Computed values

compound	symmetry	functional	result
PbCaK2Cl6	P2_1/c, No. 14	r2SCAN+rVV10	computed band gap 4.82 eV
Fe2AlO5B	Pbam, No. 55	r2SCAN+U shifted to the HSE06 gap	refractive index at long wavelengths 1.87; electronic permittivity 3.51; refractive index at 589 nm 1.91; birefringence at long wavelengths 0.072; birefringence at 589 nm 0.077; Abbe number 34
MnMoZr	Imma, No. 74	r2SCAN	resistivity times mean free path along worst axis 28.2 ×10⁻¹⁶ Ω m²
In2AuS	R-3m, No. 166	r2SCAN	band centre from the Fermi level (filled shells, S 3p) -3.87 eV
LaNpO6H2	P-1, No. 2	r2SCAN + SOC	valence spin splitting 0.00 meV; valence spin splitting coefficient α 0.00 eV Å; conduction spin splitting 0.00 meV; conduction spin splitting coefficient α 0.00 eV Å
Ga9Au2La3	Immm, No. 71	r2SCAN	states at the Fermi level per eV per atom of its element (La 5d) 0.66; states at the Fermi level per eV per atom of its element (La 4f) 0.095; states at the Fermi level per eV per atom of its element (Au 5d) 0.094; states at the Fermi level per eV per atom of its element (Ga 4s) 0.060; states at the Fermi level per eV per atom of its element (Ga 4p) 0.20
YNaAt4	P2/m, No. 10	r2SCAN+rVV10	hole mass (along b) 0.47 m_e; hole mass (along a) 1.8 m_e; hole mass (along c) 16 m_e
Mg8ScY2	C2/m, No. 12	r2SCAN	width of hyperbolic range 0.00 eV; mean interband ε2 from 800 to 2500 nm 50
Au4Y3Gd	Pm, No. 6	r2SCAN	plasma frequency 2.30 eV; rms Fermi velocity 2.56 ×10⁵ m/s; resistivity times mean free path 26.6 ×10⁻¹⁶ Ω m²; lowest plasma frequency 2.15 eV; highest plasma frequency 2.48 eV; resistivity times mean free path along best axis 22.3 ×10⁻¹⁶ Ω m²
Zn6Ga8Sn	R-3	r2SCAN	electrons per atom (filled shells, Zn 3d) 10; band centre from the Fermi level (filled shells, Zn 3d) -7.81 eV; electrons per atom (filled shells, Ga 4s) 1.3; band centre from the Fermi level (filled shells, Ga 4s) -6.09 eV; electrons per atom (filled shells, Ga 4p) 2.4; band centre from the Fermi level (filled shells, Ga 4p) -4.13 eV
AmK2Te3O12	R-3m, No. 166	r2SCAN	sizes of spin moments (with spin-orbit coupling, Am) 4.38 μB
ScY2Sb2	P4/mbm, No. 127	r2SCAN+rVV10	mean Bader charge (Y) 1.50 e; mean Bader charge (Sc) 0.92 e; mean Bader charge (Sb) -1.95 e